DFT results

formula	space group	system	method	remark	result
Pb3C	#67	-	hybrid DFT (HSE06)	-	enthalpy of formation 0.98 eV atom⁻¹
C18H10Cl2O2Te2	#2	-	DFT-LDA	doubtful: it includes the strain energy of another functional's geometry	enthalpy of formation -0.07 eV atom⁻¹
HfNbF6	#225	+0.5% biaxial strain in the (111) plane	DFT (r2SCAN)	-	V/N 17.7 Å^3/atom
GaAl2P3	#156	-	DFT (PBEsol)	-	cell parameter a 3.861 Å; unit cell dimension c 9.457 Å; mass per unit volume 2.945 g/cm3; mean distance to the closest neighbouring atom 2.363 Å
LuPt5	#191	-	DFT (PBEsol)	-	V/N 17.5 Å^3/atom
CdHg2S2Se	#36	-	DFT (PBEsol)	-	enthalpy of formation -0.31 eV atom⁻¹
ZrV3Rh12	#229	-	PET-MAD-S 1.6 (machine-learned potential)	-	longitudinal wave velocity of the polycrystalline aggregate 6.065 km/s; polycrystalline transverse sound velocity 3.455 km/s; Debye temperature derived from elastic moduli 476.0 K
VMoWReSe8	#25	-	OFR2	doubtful: it includes the strain energy of another functional's geometry	enthalpy of formation -0.57 eV atom⁻¹
TiNbSnS6	#163	-	r²SCAN+D3(BJ)	-	mass per unit volume 3.970 g/cm3; mean distance to the closest neighbouring atom 2.465 Å; cell parameter a 6.178 Å; unit cell dimension c 11.44 Å; mean Ti-site bond distance (CN = 6) 2.449 Å
Ba2SrZn3In9	Fmm2	-	DFT (r2SCAN)	-	mass per unit volume 6.539 g/cm3; mean distance to the closest neighbouring atom 2.906 Å; cell parameter a 6.709 Å; cell length b 20.00 Å; unit cell dimension c 12.05 Å; mean Zn-site bond distance (CN = 5) 2.782 Å
Pt8Al	#139	-	SevenNet-0 (machine-learned potential)	-	lowest zone-center optical phonon frequency (negative if imaginary) 50.48 cm⁻¹
WNi3	#194	-	DFT-LDA	-	R(589 nm) 65.80 %; refractive index at 589 nm 5.163; extinction coefficient κ (λ = 589 nm) 4.734; refractive index at 193 nm 1.087; extinction coefficient κ (λ = 193 nm) 2.244